Simulation summary

Within DFT-PBEsol, tetragonal MoFePt₂ in P4/mmm is found to have a V/N of 14.2 Å3/atom.
Within DFT-r2SCAN, tetragonal CdHgS₂ in P4/nmm (superlattice with a 2 + 2 repeat) is found to have a V/N of 20.8 Å3/atom.
rhombohedral CeSnO₄ in R-3m (superlattice with a 1 + 1 repeat) was studied in DFT-r2SCAN, where its V/N equals 12.2 Å3/atom.
monoclinic NbCrB₃ in C2/m (superlattice with a 2 + 2 repeat) was studied in DFT-PBEsol, where its V/N equals 8.9 Å3/atom.
Within DFT-r2SCAN, hexagonal Mg₂Pt₂AlGa in P-6m2 (superlattice with a 1 + 1 repeat) is found to have a V/N of 16.0 Å3/atom.
Ti4Zn2ON in C2/m (2 + 2 superlattice) was studied in SevenNet-0 (machine-learned potential), where its V/N equals 12.7 Å3/atom.
Within rigid-ion Morse (force field), SrCaO2 in R-3m (1 + 1 superlattice) is found to have a V/N of 15.2 Å3/atom.
Within DFT-PBEsol, TlRbLi2TeSe in Pmm2 (3 + 3 superlattice) is found to have a V/N of 27.4 Å3/atom.
Within DFT-PBEsol, monoclinic HgCu₂SbSe₂S₂ in Cm (superlattice with a 2 + 2 repeat) is found to have a V/N of 23.0 Å3/atom.
monoclinic Cd₃Zn₃S₂Te₄ in Pm was studied in PET-MAD-S 1.6 (machine-learned potential), where its V/N equals 28.4 Å3/atom.
orthorhombic TaNbV₂Cr₂ in Imm2 (superlattice with a 1 + 1 repeat) was studied in DFT-PBEsol, where its V/N equals 14.1 Å3/atom.
Within DFT-PBEsol, orthorhombic CrFeIrPt in Pmm2 (superlattice with a 2 + 2 repeat) (remark: not the ground state; doubtful) is found to have a V/N of 12.8 Å3/atom.
Within revTPSS, Sr4CdInSi2 in Pmm2 (1 + 1 superlattice) is found to have a V/N of 31.6 Å3/atom.
Within DFT-r2SCAN, monoclinic BaPbZn₂Sb₂F₂ in P2₁/m (superlattice with a 2 + 2 repeat) is found to have a V/N of 23.3 Å3/atom.
Within DFT-r2SCAN, rhombohedral Cd₃MgS₄ in R3m is found to have a V/N of 24.7 Å3/atom.
Within DFT-PBEsol, monoclinic Sb₂As₅P₅ in Pc (superlattice with a 2 + 2 repeat) is found to have a V/N of 20.7 Å3/atom.